First-principles data

[rev-vdW-DF2] adsorbed Ru(c-C(CHCH3)CHCHCHCHCH)(CH2CHCHCH2) on Ru(10-11) (remark: this method missed its lab check; a bond is so stretched that an adsorbate may be little more than its pieces): formation energy relative to Ru(s), CH4(g) and H2(g) = 8.10 eV
[r2SCAN+rVV10//rev-vdW-DF2] adsorbed SiHI on Mo(321) (remark: the same calculation in rev-vdW-DF2 missed its lab check; some starts fell apart, so it may be short-lived): formation energy relative to SiH4(g), HI(g) and H2(g) = -2.74 eV
[optB88-vdW//rev-vdW-DF2] H adatom on acetylacetonate-covered Rh(111) (1.3 ligands nm⁻²), 1.57 nm² cell, acac: acetylacetonate (remark: the same calculation in rev-vdW-DF2 missed its lab check on clean surfaces): formation energy relative to H2(g) = -0.45 eV
[DFT-HSE06] F_i in amorphous InGaZnO4 generated with a cooling rate of 270 K/ps, mean over 3 sites with 1 In + 1 Ga around the defect's anion, Fermi level at the conduction band minimum, against ½F2 (remark: a learned potential made the glass; not checked against measurements): formation energy of the defect in the -1 charge state = -3.10 eV
[r2SCAN+rVV10//rev-vdW-DF2] NH2NH on NH/Ir(111) at a precoverage of 3.9 NH/nm², cell cross-section 1.03 nm^2 (remark: the same calculation in rev-vdW-DF2 missed its lab check on clean surfaces; the layer has a lower arrangement that the search missed; the search may have missed a lower arrangement of the layer): formation energy (reference species: NH3(g), H2(g)) = 1.09 eV, adsorption energy penalty vs. the clean surface (positive = weaker binding) = 0.82 eV